First-principles data

Within HSE06 hybrid DFT, hexagonal Cu₅Al (space group P-62m, hexagonal) is found to have a DOS near E_F (about ±0.2 eV) of 0.223 states/eV per atom.

Within WC, WRh2 (space group Cmcm) is found to have a DOS near E_F (about ±0.2 eV) of 0.831 states/eV per atom.

Within MS0, RuCuAl2 (space group Cmme) is found to have a DOS near E_F (about ±0.2 eV) of 0.476 states/eV per atom.

cubic CuAgZn₂ (space group Fm-3m, cubic) was studied in HISS, where its DOS near E_F (about ±0.2 eV) equals 0.205 states/eV per atom, its mean Fermi velocity ⟨v_F⟩ equals 16.61 10⁵ m/s, its shear modulus (VRH average) equals 32.45 GPa, its VRH Young's modulus equals 88.24 GPa, its C11 equals 116.6 GPa and its C12 equals 98.74 GPa.

TaVMn4Ga2 (space group I4/mmm) was studied in r2SCAN meta-GGA (remark: doubtful), where its DOS near E_F (about ±0.2 eV) equals 0.390 states/eV per atom, its spin polarization near the Fermi level equals 36.71 % and its maximum local spin moment equals 3.109 μB.

Within PBEsol+SOC, TiV2MoS6 (space group R3) is found to have a DOS near E_F (about ±0.2 eV) of 0.707 states/eV per atom.

Within rev-vdW-DF2, trigonal SbAl₃As₄ (space group P3m1, trigonal) is found to have a DOS near E_F (about ±0.2 eV) of 0.249 states/eV per atom.

Within LDA (VWN), tetragonal ordered Nb₀.₁₂₅Ta₀.₈₇₅ (space group P4/mmm, tetragonal) is found to have a DOS near E_F (about ±0.2 eV) of 1.421 states/eV per atom.

B2 FeSi was studied in TPSS, where its DOS near E_F (about ±0.2 eV) equals 0.309 states/eV per atom and its mean Fermi velocity ⟨v_F⟩ equals 1.606 10⁵ m/s.

tetragonal Sc₃Co₂Ga (space group P4/mmm, tetragonal) (-3.6% uniaxial strain along [001]) was studied in DFT-LDA, where its DOS near E_F (about ±0.2 eV) equals 0.628 states/eV per atom, its spin polarization near the Fermi level equals 5.82 % and its maximum local spin moment equals 0.353 μB.

Within HSE06 hybrid DFT, Ti2ZnN (space group P63/mmc) (+2% biaxial strain in the (0001) plane) is found to have a DOS near E_F (about ±0.2 eV) of 0.323 states/eV per atom, an E(ε) − E(0) of 12.62 meV atom⁻¹ and a mean in-plane normal stress in the tension-positive convention of 7.521 GPa.

Zr3N2 (space group R-3m) (+2.4% uniaxial strain along [1-100]) was studied in DFT-LDA, where its DOS near E_F (about ±0.2 eV) equals 0.521 states/eV per atom.